Calculated properties

- Li2F [P-3m1], C substituting for F, 1 in 9: PBEsol electronic density of states near the Fermi level (within about 0.4 eV) 0.190 states/eV per atom
- Mg4AlSb [R-3m, No. 166], lead substitutional on magnesium (Pb_Mg) (10-fold site), sublattice concentration 1/16: PBEsol electronic density of states near the Fermi level (within about 0.4 eV) 0.256 states/eV per atom
- TaNbTiN3 [P3, No. 143], neutral missing tantalum atom (V_Ta), 36-atom supercell: PBEsol electronic density of states near the Fermi level (within about 0.4 eV) 0.316 states/eV per atom
- nickel(II) aluminate [Fddd, No. 70], neutral missing nickel atom (V_Ni), 28-atom supercell: r2SCAN electronic density of states near the Fermi level (within about 0.4 eV) 0.148 states/eV per atom, near-EF spin polarization -75.96 %, total spin moment per cell 8 μB, largest atomic spin magnetic moment 1.877 μB
- B11 ZrAg [P4/nmm, No. 129], palladium substitutional on silver (Pd_Ag), sublattice concentration 1/16: PBEsol electronic density of states near the Fermi level (within about 0.4 eV) 0.544 states/eV per atom
- Ti2Ru3RhAl2 [P4/mmm, No. 123]: r2SCAN+rVV10 electronic density of states near the Fermi level (within about 0.4 eV) 0.370 states/eV per atom
- NiIn2 [Fm-3m, No. 225], neutral missing indium atom (V_In), 24-atom supercell: r2SCAN electronic density of states near the Fermi level (within about 0.4 eV) 0.448 states/eV per atom
- TaWMo2Se8 [Pmm2, No. 25], neutral missing molybdenum atom (V_Mo) (site 1 of 2), 24-atom supercell: optB88-vdW electronic density of states near the Fermi level (within about 0.4 eV) 0.295 states/eV per atom
- Ta3NbS8 [Pmm2], neutral N interstitial, 24-atom cell: optB88-vdW (remark: doubtful) electronic density of states near the Fermi level (within about 0.4 eV) 0.430 states/eV per atom
- MgCu2 Laves phase, neutral antisite magnesium on the copper sublattice (Mg_Cu), 24-atom supercell: SCAN electronic density of states near the Fermi level (within about 0.4 eV) 0.371 states/eV per atom
- Pt5Cu3Al2 [C2/m, No. 12], zinc substitutional on platinum (Zn_Pt) (next to 2 Al, 4 Cu and 6 Pt), Zn doping level: 6.67%: PBE electronic density of states near the Fermi level (within about 0.4 eV) 0.481 states/eV per atom
- WTiS2Te2 [P-6m2]: PBE+D3(BJ) electronic density of states near the Fermi level (within about 0.4 eV) 0.518 states/eV per atom, near-EF spin polarization 8.05 %, largest atomic spin magnetic moment 0.173 μB
- tetragonal YC2 [I4/mmm], neutral C vacancy, 24-atom cell: PBEsol electronic density of states near the Fermi level (within about 0.4 eV) 0.240 states/eV per atom
- titanium monohydride [Fm-3m, No. 225], neutral missing titanium atom (V_Ti), 54-atom supercell: rev-vdW-DF2 electronic density of states near the Fermi level (within about 0.4 eV) 0.848 states/eV per atom
- BaSrSi4 [I-4m2, No. 119], neutral missing silicon atom (V_Si) (site 1 of 2), 30-atom supercell: PBEsol electronic density of states near the Fermi level (within about 0.4 eV) 0.349 states/eV per atom
- Si5C [Imm2, No. 44]: PBEsol electronic density of states near the Fermi level (within about 0.4 eV) 0.085 states/eV per atom